First-principles data

- TiNi6Ga [P4/mmm], +3.6% shear strain between [100] and [001]: r²SCAN+SOC average DOS within approximately ±0.2 eV of the Fermi level 0.760 states/eV per atom
- FeRh6Pd [Pmm2]: PBEsol (remark: not the ground state) average DOS within approximately ±0.2 eV of the Fermi level 1.499 states/eV per atom, degree of spin polarisation around EF 9.59 %, maximum site-projected spin moment 3.005 μB
- TaW2S2Se4 [P3m1], at 4 GPa: r2SCAN average DOS within approximately ±0.2 eV of the Fermi level 0.285 states/eV per atom
- W2S3 [P2_1/m]: MVS average DOS within approximately ±0.2 eV of the Fermi level 0.269 states/eV per atom
- ScPt2Pb [Cmcm]: HSE06 average DOS within approximately ±0.2 eV of the Fermi level 0.346 states/eV per atom
- ordered Mo0.5W0.5Pt2 [C2/m]: MGGAC average DOS within approximately ±0.2 eV of the Fermi level 0.548 states/eV per atom
- La2Bi [I4/mmm], on the lattice of La2Sb: PBEsol average DOS within approximately ±0.2 eV of the Fermi level 1.355 states/eV per atom
- CaRh3Si2 [P6/mmm]: MS1 average DOS within approximately ±0.2 eV of the Fermi level 0.293 states/eV per atom
- Ti4AgAl5 [P4/mmm]: LDA+SOC average DOS within approximately ±0.2 eV of the Fermi level 0.765 states/eV per atom
- Ca2IrO4 [I4/mmm]: LDA average DOS within approximately ±0.2 eV of the Fermi level 0.481 states/eV per atom, G_Hill 64.57 GPa, E_Hill 173.3 GPa, single-crystal elastic constant C11 316.2 GPa, single-crystal elastic constant C12 165.1 GPa, single-crystal elastic constant C13 83.81 GPa
- IrCo2CuAl4 [R-3m]: MS-B86bl average DOS within approximately ±0.2 eV of the Fermi level 0.639 states/eV per atom
- HgPt5Pd2 [I4/mmm]: r2SCAN average DOS within approximately ±0.2 eV of the Fermi level 1.226 states/eV per atom
- 1T-molybdenum disulphide [P-3m1], at 1 GPa: v2-sregTM average DOS within approximately ±0.2 eV of the Fermi level 0.418 states/eV per atom, average electron speed at the Fermi level 3.912 10⁵ m/s
- La2Pd3CuIn4 [P-4m2], with the lattice vectors of La2Pd3CuAl4: rMS-RPBEl (remark: doubtful) average DOS within approximately ±0.2 eV of the Fermi level 0.562 states/eV per atom
- NbRu2Zn [Fm-3m]: r2SCAN average DOS within approximately ±0.2 eV of the Fermi level 0.819 states/eV per atom, average electron speed at the Fermi level 3.743 10⁵ m/s, G_Hill 91.51 GPa, E_Hill 243.1 GPa, single-crystal elastic constant C11 324.4 GPa, single-crystal elastic constant C12 191.4 GPa
- Fe3Co4Pt3 [P3m1]: optB86b-vdW average DOS within approximately ±0.2 eV of the Fermi level 1.053 states/eV per atom, degree of spin polarisation around EF -65.16 %, maximum site-projected spin moment 2.732 μB
- Hf3InP [Cmcm], +2.4% uniaxial strain along [010], other dimensions held: PBEsol average DOS within approximately ±0.2 eV of the Fermi level 0.710 states/eV per atom, strain energy 5.358 meV per atom, uniaxial stress (tension positive) 3.531 GPa
- Nb2VN3 [R32], +2.4% uniaxial strain parallel to [1-100]: optB88-vdW average DOS within approximately ±0.2 eV of the Fermi level 0.144 states/eV per atom
- ScFe2Ga4 [I4/mmm]: PBEsol average DOS within approximately ±0.2 eV of the Fermi level 0.611 states/eV per atom, degree of spin polarisation around EF -10.17 %, G_Hill 65.18 GPa, E_Hill 166.9 GPa, single-crystal elastic constant C11 218.2 GPa, single-crystal elastic constant C12 103.2 GPa
- molybdenum monoboride (MoB) [I4_1/amd], -1.5% uniaxial strain parallel to [001]: LDA average DOS within approximately ±0.2 eV of the Fermi level 0.327 states/eV per atom
- IrCoGa2 [P4/mmm]: r²SCAN+SOC average DOS within approximately ±0.2 eV of the Fermi level 0.299 states/eV per atom, maximum site-projected spin moment 0.802 μB, magnitude of the largest atomic orbital magnetic moment 0.027 μB
- LiYbCu2P2 [P-3m1]: r2SCAN (remark: doubtful: two programs disagree under PBEsol) average DOS within approximately ±0.2 eV of the Fermi level 1.041 states/eV per atom
- MnRuP [P-62m]: HSE12s (remark: not the ground state) average DOS within approximately ±0.2 eV of the Fermi level 0.216 states/eV per atom, degree of spin polarisation around EF 12.00 %, maximum site-projected spin moment 4.323 μB
- Hf3SiC [Cmcm], biaxial ε∥ = -2.4%, (001) plane: PBEsol average DOS within approximately ±0.2 eV of the Fermi level 0.538 states/eV per atom, strain energy 20.90 meV per atom, avg. in-plane stress (+ = tension) -8.533 GPa
- Ti3Nb2Cr2 [C2/m], on the lattice of Ti3Nb2Mo2: HSE06 average DOS within approximately ±0.2 eV of the Fermi level 0.858 states/eV per atom
- ordered ZnGa0.5Al0.5 [C2/m], (001) plane strained biaxially by +2.4%, remaining dimensions unchanged: LDA (remark: doubtful: the k-mesh, or the interpolation on it, may be too coarse) average DOS within approximately ±0.2 eV of the Fermi level 0.311 states/eV per atom, average electron speed at the Fermi level 13.41 10⁵ m/s
- Ba2MgAgAl4 [C2/m], -0.8% uniaxial strain parallel to [010]: r2SCAN average DOS within approximately ±0.2 eV of the Fermi level 0.586 states/eV per atom, strain energy 0.357 meV per atom, uniaxial stress (tension positive) -0.559 GPa
- LaTiNi2Ge2 [P-3m1], +3% biaxial strain in the (0001) plane, other dimensions held: r2SCAN average DOS within approximately ±0.2 eV of the Fermi level 0.662 states/eV per atom, strain energy 29.20 meV per atom, avg. in-plane stress (+ = tension) 8.469 GPa
- Co2NiAl3 [P4/mmm]: LDA average DOS within approximately ±0.2 eV of the Fermi level 0.593 states/eV per atom
- hafnium mononitride (HfN) [P6_3/mmc]: LDA average DOS within approximately ±0.2 eV of the Fermi level 0.265 states/eV per atom
- Ta2V3W [R-3m], biaxial ε∥ = -2%, (11-20) plane: HISS+SOC average DOS within approximately ±0.2 eV of the Fermi level 0.224 states/eV per atom
- Sc3VCo4 [R-3m]: PBEsol average DOS within approximately ±0.2 eV of the Fermi level 0.778 states/eV per atom, degree of spin polarisation around EF 32.87 %, maximum site-projected spin moment 0.665 μB